Computed values

Formula, Space group, Functional, Remark, Result, expt.
La2Pd, Pnma, DFT-r2SCAN, -, width of the hyperbolic region 0.00 eV; average interband ε₂ between 800 and 2500 nm 40, -
Pt2InGa, Pmmn, DFT-r2SCAN, -, ρλ along the worst axis 23.4 ×10⁻¹⁶ Ω m², -
cesium triborate, P212121, r2SCAN shifted to the HSE06 gap, -, long-wavelength limit of the optical refractive index n∞ 1.57; optical dielectric constant 2.45; n at 589 nm 1.58; long-wavelength Δn 0.038; birefringence (λ = 589 nm) 0.039; Abbe coefficient 79, "size of the birefringence 0.059 (single crystal, approximate)"
TaVGe, P4/nmm, DFT-r2SCAN, -, D(EF) with spin-orbit interaction 0.44 per eV per atom, -
MnTi4N5, I4/mmm, DFT-r2SCAN, -, calculated VBM–CBM gap 0.0 eV, -
AgNb2S4, P3m1, r2SCAN+rVV10, -, D(EF) 0.39 per eV per atom, -
La4Rh3Cu, Pmm2, DFT-r2SCAN, "metallic, and in good metals electrons carry most of the heat", bulk-to-shear modulus ratio 4.62; compressional wave velocity 3.36 km s⁻¹; transverse acoustic velocity 1.38 km s⁻¹; vm 1.56 km s⁻¹; TD 161 K; glass limit of κ_lat 0.41 W m⁻¹ K⁻¹, -
CaCr2Al10, P4/nmm, DFT-r2SCAN, -, calcium 3d density of states at the Fermi energy per eV per calcium atom 0.24; chromium 3d density of states at the Fermi energy per eV per chromium atom 0.89; aluminum 3p density of states at the Fermi energy per eV per aluminum atom 0.21, -